Ga2InN2As (space group Imm2), (010) slab, 5.4 Å film / HSE (remark: doubtful) / E_vac − EF: 3.93 eV
Ir8Mg (space group I4/mmm), (100) slab, 8.2 Å film / r2SCAN+D3(BJ) / E_vac − EF: 4.83 eV
Zn3Ca2Sr (space group P4/mmm), (110) slab, 10.4 Å film / r2SCAN+rVV10 / E_vac − EF: 3.08 eV
Y2Fe3Al (space group P63/mmc), (10-10) surface, 13.4 Å film / vdW-DF2 / E_vac − EF: 3.40 eV
hexagonal samaria (space group P-3m1), (0001) slab, 5.8 Å film / PBEsol+SOC / E_vac − EF: 4.73 eV; vs experiment: Sm2O3 (phase not stated): work function 3.32 eV (apparent, from Richardson plot, pulsed emission, thermionic emission)
ScRhCuAl (space group F-43m), (110) surface, 6.5 Å film / HSE / E_vac − EF: 4.03 eV
SrZnGa2 (space group Cmcm), (010) surface, 10.6 Å film / GGA-PBEsol / E_vac − EF: 2.71 eV
Pd5Cu4 (space group I4/mmm), (101) surface, 10.1 Å film / SOGGA / E_vac − EF: 4.89 eV
Rh3Nb2Mg (space group P4/mmm), (110) slab, 4.1 Å film / GGA-PBEsol / E_vac − EF: 4.18 eV
HfPo (space group Fm-3m), (001) surface, 5.9 Å film / HSE / E_vac − EF: 3.40 eV
Ga2NiCa (space group Cmcm), (110) slab, 7.4 Å film / r2SCAN+SOC / E_vac − EF: 4.02 eV
In5Ge, (010) film, about 8 Å thick, with Sn for the outermost In / r²SCAN (remark: doubtful) / E_vac − EF: 3.74 eV
Ti6Al2O (space group P-3m1), (0001) surface, 9.3 Å film / SCAN+rVV10 / E_vac − EF: 4.58 eV
NiCo3 (space group R-3m), (11-20) slab, 3.7 Å film / vdW-DF-C09 / E_vac − EF: 4.26 eV
Al2CoTi (space group R3m), (11-20) slab, 7.1 Å film / GGA-PBEsol / E_vac − EF: 3.88 eV
InBSb2 (space group P3m1), (11-20) surface, 6.1 Å film / BEEF-vdW / E_vac − EF: 4.18 eV